First-principles data

silicon (Si), Zn(Si)-Sn(Si) associate, charge -1, spin 1/2, about C3v symmetry, nucleus: Si with 4 Si at 2.35 to 2.36 Å, 5.89 Å from the atom with the most spin, mean of 3 alike; DD-PBE0 on HSE06 geometries (remark: the isotropic part lacks core polarization); isotropic hyperfine constant a(²⁹Si) -17.5 MHz; ²⁹Si anisotropic HFCC A_aniso (A∥ = A_iso + 2A_aniso) -3.97 MHz